Calculated properties

The reaction Si-N + HBr → Si-Br + H-N of one molecule with one Si-N bond in Si40O40N18C10H14 model of amorphous SiOCN with 11 at.% hydrogen (at one 1.73 Å bond picked as typical, with the attacked Si bonded to 3 O and 1 N, and the leaving N to 3 Si at angles of 115° and 122° to the bond, in the product) was studied in r2SCAN+rVV10 (remark: the glass is a bond-switching model), where its d(Si–N) between the attacked and leaving atoms equals 3.26 Å, its Si(attacked)–Br(molecule) distance equals 2.25 Å, its distance d(Br–H) between the molecule's Br and the H being transferred equals 4.36 Å and its distance between the leaving N and the transferred H equals 1.02 Å.